r²SCAN predicts that SnZr2Hf3 (space group Cmmm, No. 65) has an interband ε2 (3 eV) of 17 and an interband ε2 (5 eV) of 9.6.